Calculated properties

DFT-HSE06 run on rhombohedral Br6 Li2 P1 Tl1 (space group No. 148) finished: mass density = 3.962 g/cc, mean nearest-neighbour distance = 2.673 Å, lattice parameter a = 6.694 Å, c-axis lattice parameter = 23.61 Å, average P-site bond length (6 nearest neighbors) = 2.568 Å
DFT-PBEsol run on orthorhombic Be4 Se1 Te3 (space group No. 38) finished: softest optical mode frequency at q = 0 (negative if unstable) = 24.44 1/cm